Formula; Space group; Functional; Volume [Å³ per atom]
Sr3Al2O6 (tristrontium aluminate); R-3m; hybrid DFT (HSE06); 15.3